Computed values

We ran B3LYP-D4/C-PCM with 12 explicit outer waters on [Zr(C₄H₃O₆)(OH)₂(H₂O)₂]- (solvent: water) (pentagonal bipyramidal, singlet, ligand bound by 1 alcohol O, 1 alcohol OH and 1 carboxyl O, protonated at coordinated alcohol O; ligand, in any protonation state: L-tartrate) and found that its nHB accepted from outer-shell waters is 9. We ran harmonic transition-state theory on RPBE//rev-vdW-DF2 on the reaction Ti(N(CH3)2)3(Cp)* → Ti(N(CH3)2)3* + (Cp)* on Si-terminated C54-TiSi2(111) precovered with 8.8 Cl per nm² (supercell area of 1.82 nm²) (remark: the surface itself rearranges; counts from the reactant's rearranged layer; may include a further rebuilding of the surface; a lower path may have been missed; may be too fast, as any rise to the separated fragments isn't counted) and found that its log10 of the unblocked reaction probability per gas-surface encounter at 300 °C (no blocking by the layer) is -25.7. When a complex of S on a lattice site and Se on a lattice site in Si (total spin moment of 0 μB in the +2 charge state and 1 μB in the +1 charge state) is calculated with HSE (remark: such values missed their lab check), the Franck–Condon shift dFC in charge state +2, from the geometry of charge state +1 is 0.02 eV, the Huang–Rhys factor in charge state +2, starting from the geometry of charge state +1 is 0.90, the energy of the effective phonon mode at charge +2, 1D configuration coordinate for the +2/+1 transition is 25 meV, the Franck–Condon shift dFC in charge state +1, from the geometry of charge state +2 is 0.02 eV, the Huang–Rhys factor in charge state +1, starting from the geometry of charge state +2 is 0.86 and the energy of the effective phonon mode at charge +1, 1D configuration coordinate for the +2/+1 transition is 24 meV. We ran r2SCAN+rVV10 on a C atom (in C2H6Ga; bonded to 3 H and Ga, and to W of the surface) of the adsorbed product of the step GaMe3 → GaMe2* + Me* on bare W(110) (coverage 0.88 per nm²) (remark: the product may have lower forms) and found that its shortest C–H bond length is 1.09 Å, its longest C–H bond length is 1.10 Å, its C–Ga bond length is 2.04 Å, its length of the C-W bond to the substrate is 2.64 Å and its vertical offset Δz from the highest non-H atom of the pre-adsorption surface is 2.8 Å. When the gas-phase conversion of MoCl₃I to MoCl₂I₂ via protonolysis by HI with release of HCl is calculated with transition-state theory with Eckart tunneling on CCSD(T)//ωB97X-D3(BJ) (remark: the same calculation in ωB97M-V missed its lab check on rates; part of the path wasn't followed, so the barrier may be higher; its basis overbinds saddles with such heavy atoms, so the barrier is probably too low), the common logarithm of the high-pressure limiting rate coefficient in cm³ molecule⁻¹ s⁻¹ at 100 °C is -19.6, the common logarithm of the high-pressure limiting rate coefficient in cm³ molecule⁻¹ s⁻¹ at 200 °C is -18.3, the common logarithm of the high-pressure limiting rate coefficient in cm³ molecule⁻¹ s⁻¹ at 300 °C is -17.4 and the common logarithm of the high-pressure limiting rate coefficient in cm³ molecule⁻¹ s⁻¹ at 400 °C is -16.8. When a random atom in a-GaZnO (Ga:Zn = 5:1) (undefected) is calculated with LAK ΔSCF on r2SCAN geometries (remark: not checked against measurements; a learned potential made the glass), the Zn 2p XPS binding-energy shift from the element's average in the defect-free film (mean over the 3 sites 5-fold coordinated by O) is -0.13 eV. When the aqueous cleavage of the Si-O bond of Si(OH)-O at a corner of the cube Si8O12, whose other corners bear H (a cluster model of SiO2) by F⁻ (extra explicit waters: 3, etchant: 1 M, mechanism: associative) is calculated with r2SCAN-D4/SMD//B3LYP-D4 (remark: this method missed its lab check), the effective activation Gibbs energy at 25 °C (maximum rise above the lowest preceding minimum, reactants included) is 55.4 kJ mol⁻¹ and the log10 of the Eyring rate constant per bond (s⁻¹) at 25 °C and 1 M etchant is 3.1. When the band of the symmetric N-H stretch of hydrogen-bonded NH2 bonded to Si (mixed with the antisymmetric N-H stretch of weakly hydrogen-bonded NH2 bonded to Si; one mode per cell) at the reacting site before the step N-H* + SiMe3(NMe2) → N-SiMe3* + HNMe2 on amorphous Si₃N₄ with surface NH₂ (4.3 nm⁻²) and NH (4.3 nm⁻²) (1.2 nm² surface cell) is calculated with rev-vdW-DF2 (remark: not checked against measurements; one small patch, and a learned potential made the glass), the per-cell infrared absorption intensity for light polarized normal to the surface is 0.6 km/mol. We ran r2SCAN with semicore states on an O atom (bonded to 4 In at 2.11 to 2.19 Å) in a-InGaO (In:Ga = 3:1) (pristine, quenched model 6) (remark: such values missed their lab check; a learned potential made the glass) and found that its ¹⁷O quadrupole coupling constant (C_Q) is -1.94 MHz. We ran r2SCAN+rVV10 on rescaled rev-vdW-DF2 geometries on Ir in place of one Si atom 4.2 Å below the Si-terminated TaSi2(10-12) surface (remark: the same calculation in rev-vdW-DF2 missed its lab check on pure metals) and found that its E_sub (Ir replacing Si, solid Ir and Si as references) is 1.34 eV. We ran r2SCAN ΔSCF on an O atom (neighbours Ga at 1.82 Å (which has 4 O), Ga at 1.86 Å (4 O), Zn at 1.91 Å (3 O); 3.62 Å from the defect) at an O vacancy (charge 0; the missing O was bonded to 2 Ga and 1 Zn; nearest metals Ga at 0.9 Å, Ga at 2.0 Å, Zn at 2.2 Å, Zn at 2.9 Å and Ga at 3.2 Å) in non-crystalline In–Ga–Zn oxide with [In]:[Ga]:[Zn] = 2:3:1 (remark: not checked against measurements; a learned potential made the glass; includes a lasting rearrangement of the glass) and found that its O 1s XPS binding energy shift vs. the mean over O atoms in the defect-free film is 0.76 eV. When an O atom (bonded to 1 In and 3 Zn; 2.89 Å from the defect) at an O vacancy (charge +2; the missing O was bonded to 2 In and 2 Zn; nearest metals Zn at 2.0 Å, In at 2.4 Å, Zn at 2.6 Å, In at 2.9 Å and Zn at 3.3 Å) in a-InZnO (In:Zn = 1:5) is calculated with HSE06 on r2SCAN geometries (remark: such values missed their lab check; a learned potential made the glass), the ¹⁷O quadrupole coupling constant (C_Q) is -3.37 MHz. When a substitutional Pt impurity at the Zn site in ZnO (charge state 0 with 2 unpaired spins, Pt displaced off the lattice site) is calculated with r²SCAN, the closest Pt···O contact distance among O atoms adjacent to Pt or to its site before relaxation is 2.05 Å, the distance r(Pt–O) to the 2nd nearest of the O atoms adjacent to Pt or to its site before relaxation is 2.10 Å and the Pt···O contact distance for the 3rd to 4th closest of the O atoms adjacent to Pt or to its site before relaxation is 2.26 Å. We ran r2SCAN + Kubo-Greenwood on PBEsol geometries on a-Ta₆₀C₁₅N₂₅ (melt-and-quench structure, atoms held fixed) (remark: this method missed its lab check on glasses; a learned potential made the glass) and found that its residual resistivity is 229 μΩ cm. We ran HSE06 ΔSCF on r2SCAN+rVV10 geometries on a C atom (in a molecule with no bond to the surface; bonded to O and 2 C; one of 2 alike) of intact adsorbed acetylacetone (enol) on hydroxylated (0001) surface of α-Al₂O₃ with a bridging OH density of 15.3 nm⁻² (θ = 0.73 nm⁻²) (remark: not checked against measurements; less sure, as electrons probably drifted into a level that the hole pulls down) and found that its C 1s core-level shift (CLS) vs. C bonded to O and 2 C in gas-phase Hacac (C–O 1.25 Å, C–C 1.43–1.50 Å) is -0.83 eV. We ran HSE06 ΔSCF on an added N atom (bonded to 1 H at 1.02 Å and 3 In at 2.14 to 2.18 Å; 1.2 Å into the amorphous InGaZnO4 from the interface) at an O vacancy with added NH (charge 0; 1.6 Å into the amorphous InGaZnO4 from the interface) in a stack of a-SiO₂-coated a-InGaZnO₄ (remark: atoms' shifts narrowly missed their lab check; one small model of the interface) and found that its N 1s photoelectron binding energy Eb (from the a-InGaZnO₄ valence-band top, scale anchored to one experimental line) is 395.19 eV. We ran r2SCAN on HSE06 geometries on a complex of a substitutional F impurity at the O site and an O-on-N antisite in orthorhombic Si₂N₂O (space group Cmc2₁, #36) (charge +1, spin 1/2, about C1 symmetry, nucleus: N with 3 Si at 1.71 to 1.74 Å, 1.71 Å from the atom with the most spin) (remark: this charge is never the stable one) and found that its ¹⁴N nuclear quadrupole coupling constant is -2.13 MHz and its Voronoi spin population of the atom is 0.044 electrons. When zincblende BeO with 25% Zn cation substitution (fully relaxed Be₃₆Zn₁₂O₄₈ supercell, one special quasi-random structure) is calculated with GGA-PBEsol (remark: not checked against measurements), the E − Ewz is 13.5 meV per formula unit. When a freestanding (100)-oriented film of rocksalt MgO (Fm-3m, 7 cation layers thick) (unpassivated slab, 3×3 in-plane supercell, 1 Sr in place of Mg per 79 Å², dopants in the outermost cation plane) is calculated with r2SCAN+rVV10 (remark: not checked against measurements), the mean bond-vector displacement upon doping in cation plane 1 from the face nearest the dopants is 0.16 Å, the mean bond-vector displacement upon doping in cation plane 2 from the face nearest the dopants is 0.04 Å, the mean bond-vector displacement upon doping in cation plane 3 from the face nearest the dopants is 0.01 Å, the mean bond-vector displacement upon doping in cation plane 4 from the face nearest the dopants is 0.00 Å, the mean bond-vector displacement upon doping in cation plane 5 from the face nearest the dopants is 0.00 Å and the mean bond-vector displacement upon doping in cation plane 6 from the face nearest the dopants is 0.00 Å. When a C atom (in a molecule with no bond to the surface; bonded to 2 O and C) of intact adsorbed acetic acid on alpha-quartz SiO₂(0001) bearing 9.7 geminal silanol groups per square nanometer (θ = 0.70 nm⁻²) is calculated with r2SCAN on r2SCAN+rVV10 geometries, the ground-state q_Bader(C) is 1.58 e. When Y-doped polar orthorhombic HfO₂ (Pca2₁) with Y on 6.25% of cation sites and charge-compensating vacancies on 1.56% of O sites ((001) film, in-plane biaxial strain +3%, a single quasi-random Hf₃₀Y₂O₆₃ configuration, best (lowest) unconstrained path found for reversing P in 32 f.u.) is calculated with HSE06 on r2SCAN+rVV10 geometries, the calculated band gap (at the transition state) is 5.03 eV. We ran r²SCAN on interstitial F at the perfect screw dislocation in cubic GaAs (space group F4̄3m, #216) (Burgers vector 1/2⟨110⟩, line along ⟨110⟩, core structure: glide set, reconstructed with a double period, one defect per 16.0 Å of line) and found that its distance between fluorine and its closest atom in the bulk, charge -1 is 2.30 Å and its Löwdin partial charge of F in the bulk for the -1 charge state is -0.52 e. We ran rev-vdW-DF2 on the band of the Al-Mo stretch of Mo bonded to four Al and four Cl (mixed with the motion of the slab's own bonds; Al-Cl stretch of Cl bonded to Al and Mo; one mode per cell) at the reacting site after the step MoCl5 → MoCl4* + Cl* on adsorbate-free Al(111) (1.1 nm² surface cell) (remark: such values missed their lab check in r2SCAN+rVV10; the product may have lower forms) and found that its harmonic frequency is 331 cm^-1. We ran PBEsol on r2SCAN geometries on Ru dissolved in hexagonal NbSi₂ (space group P6₂22, #180) (chemical-potential range limited by precipitation of the pure elements or by vacancies forming spontaneously, without other compounds as competing phases) (remark: not checked against measurements) and found that its Nb-rich equilibrium activation enthalpy of interstitial diffusion, with its most stable site as the zero of energy is 3.59 eV and its Si-rich equilibrium activation enthalpy of interstitial diffusion, with its most stable site as the zero of energy is 5.57 eV.